First-principles data

In3NPAs (11-20) surface in P3m1, 4.0 Å film by DFT-PBE → valence band maximum below the vacuum level 5.14 eV
LaY3O6 in P3m1, (11-20) surface, 7.4 Å film by DFT-PBE (remark: doubtful: it includes the strain energy of another functional's geometry) → surface formation energy 1.21 J/m²
Fe6PtNi in P4/mmm, neutral Ni-on-Pt antisite, 32-atom cell, from the pure elements by SevenNet-l3i5 (machine-learned potential) (remark: doubtful: it relaxed to a cell whose proportions differ from the given one's by over 8%) → defect formation energy 0.72 eV
AlGaB2P4 in P3m1, neutral B_{P} center (site 2 of 4), 32-atom cell, from the pure elements by DFT-r2SCAN (remark: doubtful: it includes the strain energy of another functional's geometry) → defect formation energy 1.78 eV